AgCu2SbS4 (space group I-42m); PET-MAD-S 1.6 (machine-learned potential); softest optical mode frequency at q = 0 (negative if unstable): 45.52 1/cm
PbZrO3 (lead zirconate) (space group Amm2), uniaxially strained by +0.75% along [001]; HSE06; calculated band gap: 3.70 eV
Cd2HgSSe2 (space group Cm); HSE06; calculated band gap: 1.03 eV
C10H10F6IN2P (space group C2/m), biaxially strained by -0.5% in the (100) plane; r2SCAN+D3(BJ); longest center-to-vertex distance in the P coordination polyhedron: 1.619 angstrom
Sc2LuMg3N3O3 (space group C2/m); PBEsol; calculated band gap: 0.66 eV
Hf3Si3N8 (space group C2), +1% biaxial strain in the (001) plane, other dimensions held; HSE06@PBE; calculated band gap: 3.12 eV
NbTi2Te4 (space group C2/m), +2.25% biaxial strain in (001), no Poisson relaxation; r²SCAN; magnetic moment: 0.40 μ_B/atom
PbCdCs2 (space group Cmcm); PBEsol; formation energy from the elements: -0.18 eV/atom
Mg6Rh2Pt (space group P-3m1), -2% biaxial strain in the (0001) plane; LDA; N(E) within ~0.2 eV of E_F: 0.293 states/eV per atom
Cd2Be4Se3S3 (space group P1); PBEsol (remark: doubtful); electron effective mass: 0.42 mₑ
RuCo2Si2 (space group R3m); PBEsol; V/N: 11.4 Å³/atom
Pb7SSe5Te (space group R3m), uniaxially strained by +1.5% along [0001]; HSE06; calculated minimum direct band gap: 0.851 eV
Tl6Pd (space group P4/mmm); r²SCAN; mass density: 11.30 g cm⁻³; average nearest-neighbour interatomic distance: 3.044 angstrom; a: 4.801 angstrom; unit cell dimension c: 8.501 angstrom; mean distance between the Tl site and its first-shell neighbors: 3.350 angstrom
Al6OsReU4 (space group P-3m1), +4.5% [0001] uniaxial strain, lateral dimensions fixed; PBEsol+SOC; N(E) within ~0.4 eV of E_F: 1.749 states/eV per atom; largest atomic spin magnetic moment: 1.723 μB; magnitude of the largest atomic orbital magnetic moment: 1.154 μB
GaCrB2O6 (space group R-3), 120° spin spiral; HSE06; magnetic moment: 0.00 μ_B/atom
PtSn2Te6 (space group P-3m1), biaxially strained by -2.4% in the (10-10) plane; rev-vdW-DF2; calculated band gap: 0.00 eV